First-principles data

When monoclinic LuNbO4 (space group P2/c) is calculated with r2SCAN+D3(BJ), the total (electronic + ionic) dielectric constant is 17.4. Measurements on LuNbO4 (C2/c) find a static permittivity of 17.4 (ceramic, microwave frequency (GHz)).
We ran r²SCAN on HgMoO4 (space group C2/c) (+1.2% biaxial strain in the (100) plane) and found that its total (electronic + ionic) dielectric constant is 11.3.